According to HSE06, rhombohedral barium bismuth oxide (-2% axial strain in the [0001] direction) has a ⟨ε$_{⊥}$⟩ of 0.537 %.